Calculated properties

PBEsol ΔSCF on r²SCAN+rVV10 geometries run on pristine (10-10)-oriented slab of wurtzite-phase ZnO, C atom (in C5H7O2; bonded to H and 2 C) of reacted acetylacetone (enol) (split into C5H7O2 (on Zn) and H (on O)), coverage = 0.75/nm2 (remark: not checked against measurements; other products may be lower) finished: BE(C 1s) − BE(C 1s of C bonded to H and 2 C in Hacac gas) = -0.80 eV
PBEsol + Kubo-Greenwood run on VSi2 (space group P6_222), random distribution of interstitial oxygen, c = 3.2/100 per lattice site, FM starting guess, static ions, averaged over current directions (remark: not checked against measurements; the host has few or slow carriers, so it may be off severalfold; the interstitials may not be on their most stable site; another site could change it twofold or more) finished: spin-up residual resistivity (spin parallel to the initial moments) = 270 μΩ·cm, ρ0↓ (↓ = spin antiparallel to the starting moments) = 270 μΩ·cm
HSE run on SiO2 on 4H-SiC(11-20), Si atom (bonded to 3 O at 1.62 to 1.65 Å and 1 Si at 2.49 Å; 1.3 Å from the defect's centre; 3.8 Å into the amorphous SiO2 from the interface) at an O vacancy (charge 0; 3.9 Å into the amorphous SiO2 from the interface) in a stack (remark: one small model of the interface) finished: IAO partial charge on Si in the ground state = 1.42 e
PBEsol ΔSCF on r²SCAN geometries run on amorphous SiO2 between W(110) electrodes with 1.8 more O per nm², Si atom (bonded to 3 O at 1.65 to 1.70 Å and 2 W at 2.61 to 3.08 Å; 1.1 Å from the defect's centre; 2.4 Å into the amorphous SiO2 from the electrode's outer plane) at an O vacancy (1.7 Å into the amorphous SiO2 from the electrode's outer plane) in a stack (remark: atoms' shifts narrowly missed their lab check; one small model of the interface; the stack has a lower, rebuilt form; the oxide's binding energies are probably too high) finished: Fermi-level-referenced Si 2p binding energy (calibrated with one measured line) = 101.80 eV
transition-state theory on r²SCAN+rVV10 run on a single Ru adatom on Ta(110) with Pb in a quarter of its top layer (remark: not checked against measurements; the search for paths was incomplete; a saddle lies slightly off the traced path; a lower route may have been missed; the added element's arrangement is assumed; the prefactor is assumed, and may be tenfold off) finished: atomic exchange rate per path, adatom with surface atom, at 25 °C = 0.00037 s⁻¹, atomic exchange rate per path, adatom with surface atom, at 100 °C = 0.57 s⁻¹, atomic exchange rate per path, adatom with surface atom, at 250 °C = 2400 s⁻¹, atomic exchange rate per path, adatom with surface atom, at 400 °C = 250000 s⁻¹
PBEsol on rescaled r²SCAN geometries run on RuO2 (space group P4_2/mnm), P_{i}, PH3/H2 atmosphere at 1 bar per gas, in the absence of compound formation (remark: not checked against measurements; run without spin, though r2SCAN would give the crystal moments; beyond the dilute limit, so only a formal value) finished: log₁₀ solubility of P (P/host atomic ratio) at 400 °C = -1.9, log₁₀ solubility of P (P/host atomic ratio) at 800 °C = -1.1
r²SCAN+rVV10 run on vacuum-separated ZrO2 (001) slab containing 6 cation planes and constructed from the antipolar orthorhombic structure (space group Pbca), indexed to 10.1 Å × 5.3 Å × 5.1 Å, uncovered surfaces, 1 Ge for Zr per 53 Å² of cell area, dopants in the subsurface cation layer (remark: not checked against measurements) finished: ECN_av(Ge) = 4.8, ⟨d_bond⟩ of Ge = 1.834 Å, mean net atomic charge of Ge from Bader analysis = 2.50 e, average change in bond vectors far from the dopants = 0.02 Å
harmonic transition-state theory on RPBE//rev-vdW-DF2 run on elementary step CH3CH(CH3)NCCH3* → CH3CH(CH2)NCCH3* + H* at the Co/Si-terminated (110) surface of CoSi2 finished: log10 k_fwd (s⁻¹) at 200 °C = 3.2, log10 k_fwd (s⁻¹) at 300 °C = 4.9, log10 k_fwd (s⁻¹) at 400 °C = 6.0, log10 of the backward rate constant in site⁻¹ s⁻¹ at 300 °C and unit coverages = 8.5
RPBE run on interstitial O at the coincidence interface of C54 TiSi2(001) with bcc Ta(110), 1.18 nm² of interface per impurity atom, 6:15 surface cell coincidence, in-plane misorientation 10.7°, Ta slab strained by 1.6% and 0.2%, a axis shortest and c axis longest (remark: the same calculation in r2SCAN missed its lab check; an idealized interface, with no sites tried inside the Ta; the conductor would break within itself first) finished: solute-induced change in the work of separation per solute atom in the Rice-Wang model, solute on the Ta side after fracture (negative = embrittling) = -1.46 eV
G0W0@ωB97X-D3(BJ)//ωB97X-D3(BJ) run on gaseous AlMeI, name: iodo(methyl)aluminium (remark: not checked against measurements) finished: binding energy of occupied level 7, counted from the highest, with levels of like energy grouped = 13.5 eV, binding energy of occupied level 8, counted from the highest, with levels of like energy grouped = 14.4 eV, binding energy of occupied level 9, counted from the highest, with levels of like energy grouped = 21.0 eV, binding energy of occupied level 10, counted from the highest, with levels of like energy grouped = 22.1 eV
r²SCAN run on reduced-density amorphous InGaZnO4 (ρ = 5.53 g cm⁻³), Ga atom (bonded to 4 O; 2.65 Å from the defect) at interstitial H (charge -1; as H on metal; nearest metals Ga at 1.5 Å, Ga at 2.7 Å, Ga at 2.8 Å, Ga at 3.2 Å and Zn at 3.3 Å) (remark: such values missed their lab check; a learned potential made the glass; usually not the lowest form at this charge; includes a lasting rearrangement of the glass) finished: ⁷¹Ga quadrupolar coupling constant C_Q = -21.3 MHz, EFG tensor asymmetry = 0.55
ωB97X-D3(BJ) run on reactant-complex minimum on the gas-phase potential energy surface for the oxidative addition CoCl2 + SiH2Cl2 → CoH(SiHCl2)Cl2, quartet PES finished: Si–H distance (bond broken in the reaction) = 1.47 Å, Mayer bond order of the Si–H bond broken in the reaction = 0.95, Co-Si bond distance (bond that forms during the reaction) = 3.54 Å, Mayer bond order (MBO) of the Co–Si bond created during the reaction = 0.00, Co-H bond distance (bond that forms during the reaction) = 3.76 Å, Mayer bond order (MBO) of the Co–H bond created during the reaction = 0.00